| Crystal | Space group | System | Method | Result |
|---|---|---|---|---|
| Sn<sub>2</sub>Si<sub>3</sub>C<sub>5</sub> | R3m | - | TPSS | CBM effective mass 0.32 mₑ |
| SnTiPb<sub>2</sub>O<sub>6</sub> | Pmm2 | - | r2SCAN | CBM effective mass 0.63 mₑ |
| wurtzite ZnO | - | -2% [0001] uniaxial strain | PET-OMAD-S (machine-learned potential) | E(ε) − E(0) 2.204 meV per atom; σ (uniaxial, tension positive) -2.784 GPa |
| Ni4Sn3Sb9 | Cm | - | PBE | formation energy from the elements -0.15 eV/atom |